First-principles data

Compound	Case	Theory	Density of states within about 0.2 eV of the Fermi energy [states/eV per atom]	Spin polarization ratio near the Fermi energy [%]
Ti3RuZn2	(101) film, about 9 Å thick ({310} on the underlying cubic axes), with Zr for the outermost Ti	PBEsol	0.842	-0.23